First-principles data

Crystal, Space group, Functional, C44 [GPa], C55 [GPa], C66 [GPa]
orthorhombic TiV2Mo3B4, "Amm2, #38", r²SCAN, 219, 224, 231